Simulation summary

We ran VASP (PBEsol) on 4H-SiC, doped with 10^17.2 cm⁻³ Al, grown at 1200 °C with anion share 1 and 10^−1 bar of hydrogen (remark: hydrogen from H2 or its compound with the anion, whichever gives it the lower chemical potential) and found that its log10 of the holes per cm³ is 16.88, its acceptor level is 0.160 eV and its supersaturation is -1.08 eV.
When WS2, doped with 10^18.35 cm⁻³ Ta, grown at 700 °C with anion share 0.1 is calculated with HSE06 defect energies with mass action, the log10 of the holes per cm³ is 17.21, the log10 of the solubility per cm³ is 20.43 and the supersaturation is -0.921 eV.